DFT results

## OH-terminated m-HfO$_2$(001) (7.6 bridging OH nm⁻²), F atom (bonded to C, and to Hf of the surface) of intact adsorbed hexafluoroacetylacetone (enol), θ = 0.95 nm⁻²
r²SCAN on r²SCAN+rVV10 geometries results
remark: at best metastable, as a reacted form is lower
ground-state partial charge on F from Bader analysis: -0.68 e
Bader charge of F with the core hole (hole charge included): 0.04 e
Bader electron gain ΔN of the adsorbate in response to core ionization (overestimates the transferred charge): 0.11